{"compound": "CoBeSi", "space_group": "#129", "system": "(110) face", "method": "r²SCAN", "remark": "perhaps lowered by a distortion", "specific surface energy [J m⁻²]": 1.31}
{"compound": "VFeP", "space_group": "Pnma", "system": "(101) surface", "method": "r²SCAN", "specific surface energy [J m⁻²]": 2.47}
{"compound": "ditungsten trinitride", "space_group": "#8", "system": "(111) face", "method": "r²SCAN", "specific surface energy [J m⁻²]": 2.31}
{"compound": "La3Mg4Sb5O21", "space_group": "#1", "system": "(201) face", "method": "r²SCAN", "remark": "may be polar", "specific surface energy [J m⁻²]": 1.41}
{"compound": "ScMo2Re2C4", "space_group": "#164", "system": "(01-11) face", "method": "r²SCAN", "specific surface energy [J m⁻²]": 2.71}
{"compound": "NiPd2Ag", "space_group": "#123", "system": "(001) face", "method": "r²SCAN", "specific surface energy [J m⁻²]": 1.57}
{"compound": "Li6Mn2ON2S", "space_group": "#2", "system": "(001) face", "method": "r²SCAN", "specific surface energy [J m⁻²]": 0.59}
{"compound": "YThCrCoSi4", "space_group": "#59", "system": "(111) face", "method": "r²SCAN", "specific surface energy [J m⁻²]": 1.58}